{"formula": "tetragonal BaPbCa2SbBiS", "sg": "#107", "xc": "TASK", "effective mass of electrons [m₀]": 0.40}